lone Co adatom on the Cu-alloyed Ta(110) surface, with Cu in 25% of top-layer sites
functional: r2SCAN+rVV10
remark: this method missed its lab check on metal adatoms; the adatom is metastable, as it's lower once it enters or rearranges the surface; functionals disagree on its spin; the added element's arrangement is assumed
ΔE$_{ads}$ from the free atom (negative = exothermic): -4.460 eV

one adsorbed N atom on an Rh(110) substrate
functional: DFT (PBEsol)
remark: not checked against measurements
ΔE$_{ads}$ from the free atom (negative = exothermic): -5.877 eV